Compound; Symmetry; Case; Method; Result
monoclinic HfO8Si2Th; C2/c, no. 15; N_O center; the study of a defect (r2SCAN, against HSE06's band edges); defect's formation energy in mid-gap, under the growth that favours it 1.45 eV
rhombohedral CuDyO2; R-3m, no. 166; N_O center; the study of a defect (r2SCAN, against HSE06's band edges, with one trapped carrier's self-interaction removed); defect's formation energy in mid-gap, under the growth that favours it 3.55 eV
monoclinic Ca2MgPb2SnTe6; C2/m, no. 12; H_i center; the study of a defect (r2SCAN+rVV10, against HSE06's band edges); defect's formation energy in mid-gap, under the growth that favours it 1.67 eV
cubic ordered Mg0.25Zn0.75Te; P-43m, no. 215; H_i center; the study of a defect (r2SCAN, against HSE06's band edges); defect's formation energy in mid-gap, under the growth that favours it 2.11 eV
orthorhombic SSnSr3; Pnma, no. 62; H_i center; the study of a defect (r2SCAN+rVV10, against HSE06's band edges); defect's formation energy in mid-gap, under the growth that favours it 0.40 eV
monoclinic SbSe2; C2/m, no. 12; H_i center; the study of a defect (r2SCAN+rVV10, against HSE06's band edges); defect's formation energy in mid-gap, under the growth that favours it 1.06 eV
perovskite calcium stannate; -; H_i center; the study of a defect (r2SCAN, against HSE06's band edges); defect's formation energy in mid-gap, under the growth that favours it 0.14 eV
Na3TeF; Pm-3m; interstitial H; the study of a defect (r2SCAN+rVV10, against HSE06's band edges); defect's formation energy in mid-gap, under the growth that favours it 2.34 eV
orthorhombic tetraarsenic trisulfide; Pnma, no. 62; P_S center; the study of a defect (r2SCAN+rVV10, against HSE06's band edges); defect's formation energy in mid-gap, under the growth that favours it 1.24 eV
monoclinic strontium orthotellurate; P21/c, no. 14; H_i center; the study of a defect (r2SCAN, against HSE06's band edges); defect's formation energy in mid-gap, under the growth that favours it 0.83 eV
tetragonal Be2CuGaTe4; I-42m, no. 121; H_i center; the study of a defect (r2SCAN+rVV10, against HSE06's band edges); defect's formation energy in mid-gap, under the growth that favours it 1.76 eV
Y2(CN2)3; C2/m; interstitial H; the study of a defect (r2SCAN, against HSE06's band edges); defect's formation energy in mid-gap, under the growth that favours it 1.14 eV
Ag2SiSe3; Cmc21; interstitial H; the study of a defect (r2SCAN+rVV10, against HSE06's band edges); defect's formation energy in mid-gap, under the growth that favours it 1.24 eV
Zn2I2BrCl; Cmc21; Cr on Zn's site; the study of a defect (r2SCAN+rVV10, against HSE06's band edges); defect's formation energy in mid-gap, under the growth that favours it 1.12 eV
monoclinic ordered AgAlSn1.5Ge0.5S4; P21, no. 4; In_Sn center; the study of a defect (r2SCAN+rVV10, against HSE06's band edges); defect's formation energy in mid-gap, under the growth that favours it 0.67 eV
thoreaulite (O6SnTa2); -; N_O center; the study of a defect (r2SCAN, against HSE06's band edges, with one trapped carrier's self-interaction removed); defect's formation energy in mid-gap, under the growth that favours it 1.46 eV
cubic Al6As4BeSe4; F-43m, no. 216; Mg_Al center; the study of a defect (r2SCAN+rVV10, against HSE06's band edges, with one trapped carrier's self-interaction removed); defect's formation energy in mid-gap, under the growth that favours it 0.95 eV
rhombohedral ordered MgSe0.5S0.5; R-3m, no. 166; Li_Mg center; the study of a defect (r2SCAN, against HSE06's band edges, with one trapped carrier's self-interaction removed); defect's formation energy in mid-gap, under the growth that favours it -0.38 eV
monoclinic Lu2O6W; P2/c, no. 13; Tc_Lu center; the study of a defect (r2SCAN, against HSE06's band edges); defect's formation energy in mid-gap, under the growth that favours it 0.20 eV
CuBe2AlTe4; I-42m; interstitial H; the study of a defect (r2SCAN+rVV10, against HSE06's band edges); defect's formation energy in mid-gap, under the growth that favours it 1.46 eV
orthorhombic barium indate; -; Cu_i center; the study of a defect (r2SCAN, against HSE06's band edges); "defect's formation energy in mid-gap, under the growth that favours it 1.48 eV; mid-gap cost of interstitial Cu from its element 1.48 eV"
tetragonal BeMgSe2; I-42d, no. 122; As_Se center; the study of a defect (r2SCAN, against HSE06's band edges); defect's formation energy in mid-gap, under the growth that favours it 0.91 eV
tetragonal AsI2Mg2Rb; P-4m2, no. 115; Te_I center; the study of a defect (r2SCAN+rVV10, against HSE06's band edges, with one trapped carrier's self-interaction removed); "defect's formation energy in mid-gap, under the growth that favours it 0.26 eV; peak energy of the acceptor's emission 1.41 eV; defect's classical barrier to capture 1.26 eV"
Ba2LaZr3AsO8; Pmma; interstitial H; the study of a defect (r2SCAN, against HSE06's band edges); defect's formation energy in mid-gap, under the growth that favours it 1.04 eV